Calculated properties

formula	symmetry	functional	largest sphere-integrated Co moment magnitude [Bohr magnetons]
Y2CoGeO6	P21/c	DFT-HSE06	2.62